Within DD-r2SCAN, a vacancy of Si next to interstitial F in 4H-SiC in P63mc (on the quasi-cubic site of Si, net spin 2 μB at charge -1 and 1 μB at charge -2) (remark: the spin is unsure; such values missed their lab check) is found to have an E_rel (q = -1, from the q = -2 geometry) of 0.36 eV, a Huang–Rhys factor in charge state -1, starting from the geometry of charge state -2 of 9.6, an accepting-mode phonon energy ħΩ for charge state -1, along the -1/-2 configuration coordinate of 30 meV, an E_rel (q = -2, from the q = -1 geometry) of 0.46 eV, a Huang–Rhys factor in charge state -2, starting from the geometry of charge state -1 of 8.5 and an accepting-mode phonon energy ħΩ for charge state -2, along the -1/-2 configuration coordinate of 48 meV.